Simulation summary

According to r2SCAN+rVV10, Rh on Al's site in GaAlSb2 in P-4m2 (an ordered alloy) has a Bader charge of the Rh atom (defect charge +1) of -0.43 e.